Simulation summary

[r2SCAN+rVV10] CrTeCl [Pmmn, no. 59] (remark: the magnetic order is undecided): net moment = 1.04 μB per atom
[r2SCAN meta-GGA] Co2SrH6 [Pmma, no. 51]: net moment = 0.00 μB per atom
[r2SCAN meta-GGA] InGa2AlO6 [P-1]: net moment = 0.00 μB per atom
[r2SCAN+rVV10] DyRb3O3 [C2/m, no. 12] (remark: 4f moments left out): net moment = 0.00 μB per atom
[r2SCAN meta-GGA] Nb2Ba2TeO10 [Pbca, no. 61]: net moment = 0.00 μB per atom
[r2SCAN+U] Cr5Mn7Li24O36 [P1, no. 1] (remark: the magnetic order is undecided): net moment = 0.43 μB per atom
[r2SCAN+rVV10] SnCd2Se4 [Imma, no. 74]: net moment = 0.00 μB per atom
[r2SCAN meta-GGA] Ba2Ca(BO3)2 [C2/m]: net moment = 0.00 μB per atom
[r2SCAN meta-GGA] SnZnTi6 [P-6m2, no. 187]: net moment = 0.01 μB per atom
[r2SCAN+rVV10] arsenic pentafluoride (AsF5) [P6_3/mmc, no. 194]: net moment = 0.00 μB per atom
[r2SCAN meta-GGA] dihydroxyaluminum sodium carbonate (NaAl(CO3)(OH)2) [Imma, no. 74]: net moment = 0.00 μB per atom
[r2SCAN meta-GGA] gallium(III) selenide (Ga2Se3) [R-3c, no. 167]: net moment = 0.00 μB per atom
[OFR2] C15 Cr2Hf: net moment = 0.00 μB per atom
[r2SCAN+rVV10] γ-indium(III) selenide: net moment = 0.00 μB per atom
[HSE06 hybrid DFT] alpha-TiY2O5: net moment = 0.00 μB per atom
[r2SCAN meta-GGA] Al2Ag10Sr [P4/nmm, no. 129]: net moment = 0.00 μB per atom
[r2SCAN meta-GGA] RbCaF3 [Pm-3m]: net moment = 0.00 μB per atom
[r2SCAN meta-GGA] Ti3Se [I-4, no. 82]: net moment = 0.00 μB per atom
[HSE06 hybrid DFT] Cr3Zn3O8 [R-3m, no. 166]: net moment = 0.57 μB per atom
[r2SCAN meta-GGA] InCu6O8 [Fm-3m, no. 225]: net moment = 0.06 μB per atom
[r2SCAN+U] Ba2VO4 [P21/c] (remark: the magnetic order is undecided): net moment = 0.00 μB per atom
[r2SCAN meta-GGA] Li5AlCl8 [Cmmm]: net moment = 0.00 μB per atom
[HSE06+D3] tavorite-type lithium vanadium fluorophosphate (remark: the magnetic order is undecided): net moment = 0.25 μB per atom
[r2SCAN+U] manganese selenate (MnSeO4) [Cmcm, no. 63]: net moment = 0.00 μB per atom
[r2SCAN meta-GGA] LiPN2 [I-42d]: net moment = 0.00 μB per atom
[r2SCAN+rVV10] Ba2H3I [P-3m1, no. 164]: net moment = 0.00 μB per atom
[r2SCAN meta-GGA] Al2Fe6B [Fm-3m, no. 225]: net moment = 1.60 μB per atom
[r2SCAN+U] TiGdNaO4 [Pbcm, no. 57]: net moment = 0.00 μB per atom
[r2SCAN+U] Li5Ni2CoMn2O10 [P1]: net moment = 0.00 μB per atom
[r2SCAN meta-GGA] Bi2FeGaO6 [P1]: net moment = 0.00 μB per atom
[r2SCAN meta-GGA] NiZr2As [P2_1/m, no. 11]: net moment = 0.00 μB per atom
[r2SCAN meta-GGA] V2GeN [P6_3/mmc, no. 194]: net moment = 0.00 μB per atom